{"formula": "wurtzite aluminium nitride", "sg": "P6_3mc", "case": "phosphorus dopant on a nitrogen site (P_N), defect charge q = 0, n_def = 1 × 10^20 cm^-3, orientation-averaged", "xc": "r²SCAN + T-matrix and Boltzmann transport", "remark": "this method missed its lab check", "κ_lat at 300 K with the defects modeled as pure mass disorder [W/(m K)]": 292, "phonon thermal conductivity at 300 K with defect-induced force-constant changes but no mass difference [W/(m K)]": 213}
{"formula": "4H-carborundum", "sg": "P6_3mc", "case": "cobalt dopant on a carbon site (Co_C), 4H structure, cobalt relaxes away from the quasi-cubic carbon site to resemble an interstitial next to a vacancy, net charge -1, 1 × 10^20 defects/cm^3, ignoring scattering by free carriers, mean over all directions", "xc": "HSE06 (partly with r²SCAN force constants) + T-matrix and Boltzmann transport", "remark": "the same calculation in r2SCAN missed its lab check on dopants that give free carriers; from a small supercell, whose images affect the defect strongly", "κ_lat at 300 K with the defects modeled as pure mass disorder [W/(m K)]": 243}